At the HSE06 ΔSCF on r2SCAN+rVV10 geometries level, a C atom (in C3H6O; bonded to 3 H and C; one of 2 alike) of reacted acetone (turned into C4H9O (with CH3 from the slab, on Si)) on a-SiO2 capped with 2.1 trimethylsiloxy and 2.1 OH groups per nm² (coverage 0.69 per nm²) (remark: its lab check passed, but had no case like this; one small patch, and a learned potential made the glass; the surface is metastable, as it has a lower form; other products may be lower) shows a C 1s binding energy (referenced to the vacuum level of the adsorbate-free surface, calibrated to one measured line) of 289.43 eV.